First-principles data

Crystal & Symmetry & Method & Formation energy [eV/atom] \\
\hline
NiSi(OH)$_6$ & R3 & r²SCAN+U+rVV10 & -1.51 \\